DFT results

orthorhombic La3N3O4Si2 (space group No. 71) was studied in PBE, where its mean electron effective mass equals 0.48 m_e.

Within r2SCAN, trigonal AlGa2Sb3 (space group No. 156) is found to have a mean electron effective mass of 0.05 m_e.

Within LDA, PbCaSn2O6 (space group P4/mmm) is found to have a mean electron effective mass of 0.24 m_e.

tetragonal O6SnSr2Ti (space group No. 123) was studied in PBEsol (remark: doubtful), where its mean electron effective mass equals 0.64 m_e.